subsurface N_i in Mo(100), 10.1 N/nm² adlayer (8 per cell), weakest-bound atom placed in its most stable position 2.15 to 4.3 Å beneath the surface, all others adsorbed
functional: BEEF-vdW on rescaled rev-vdW-DF2 geometries
remark: the same calculation in rev-vdW-DF2 missed its lab check on pure metals
E − E(N on surface): 2.16 eV

interstitial N in the subsurface of Sc-terminated ScSi(010), axes c < a < b, the most weakly bound atom of an adsorbed layer of 5.2 N atoms/nm² (3 per cell), with the others left on the surface, most stable site up to 2.15 Å deep
functional: r2SCAN+rVV10 on rescaled rev-vdW-DF2 geometries
remark: the same calculation in rev-vdW-DF2 missed its lab check on pure metals
E − E(N on surface): 0.44 eV

interstitial N atom in the subsurface layers of the Ni/Si-terminated NiSi(010) slab, b < a < c setting, least strongly bound N of an adlayer of 10.4 nm⁻² (6/cell), others kept on the surface, lowest-energy site at 2.15 to 4.3 Å depth
functional: rev-vdW-DF2
remark: this method missed its lab check on pure metals
E − E(N on surface): 1.36 eV